First-principles data

[PBEsol] PdAgO2 [Pmmm]: density of states within about 0.2 eV of the Fermi level = 0.420 states/eV per atom, mean Fermi velocity = 3.334 10⁵ m/s
[HSE06] PbP [R3m]: density of states within about 0.2 eV of the Fermi level = 0.150 states/eV per atom
[HSE06] LaScCu2 [P4/mmm]: density of states within about 0.2 eV of the Fermi level = 0.653 states/eV per atom, mean Fermi velocity = 5.382 10⁵ m/s
[r²SCAN] HfPt2 [Cmcm]: density of states within about 0.2 eV of the Fermi level = 0.539 states/eV per atom, Drude plasma energy (mean over directions) = 4.387 eV, resistivity times mean free path, ρλ (mean over directions) = 13.57 10⁻¹⁶ Ω m²
[BEEF-vdW] Zr2Au4ZnAl [P-3m1]: density of states within about 0.2 eV of the Fermi level = 0.502 states/eV per atom
[revTPSS] YCo2P2 [I4/mmm], -2.4% isotropic strain within the (100) plane: density of states within about 0.2 eV of the Fermi level = 0.382 states/eV per atom, spin polarisation near the Fermi level = -0.47 %, largest spin moment on one atom = 0.673 μB
[r²SCAN] Hf3Te2 [I4/mmm], +1.5% biaxial strain in the (001) plane, other dimensions held: density of states within about 0.2 eV of the Fermi level = 0.474 states/eV per atom
[MGGAC] AsAlNP [P222_1]: density of states within about 0.2 eV of the Fermi level = 0.057 states/eV per atom
[r²SCAN] ZrNbFe2 [P4/mmm]: density of states within about 0.2 eV of the Fermi level = 0.815 states/eV per atom, mean Fermi velocity = 3.725 10⁵ m/s, spin polarisation near the Fermi level = 6.02 %, largest spin moment on one atom = 1.703 μB
[PBEsol+SOC] WRh [Pmma]: density of states within about 0.2 eV of the Fermi level = 0.713 states/eV per atom, mean Fermi velocity = 5.035 10⁵ m/s
[r²SCAN] TiIrCoAl [F-43m], at a pressure of 8 GPa: density of states within about 0.2 eV of the Fermi level = 0.263 states/eV per atom, mean Fermi velocity = 4.612 10⁵ m/s, spin polarisation near the Fermi level = 99.97 %, largest spin moment on one atom = 1.238 μB
[HSE06] Ti2RuPtGa2 [P-6m2]: density of states within about 0.2 eV of the Fermi level = 0.463 states/eV per atom